First-principles data

| compound | system | functional | minimum N–Cu separation [Å] | nitrogen solute charge by Bader partitioning [e] | solute-induced expansion normal to the boundary (relative to the clean boundary) [Å] |
|---|---|---|---|---|---|
| N at the Σ9 (221)[1-10] symmetric tilt grain boundary in fcc Cu | interstitial solute, N/A = 2.61 nm⁻² | r2SCAN meta-GGA | 2.00 | -1.19 | 0.09 |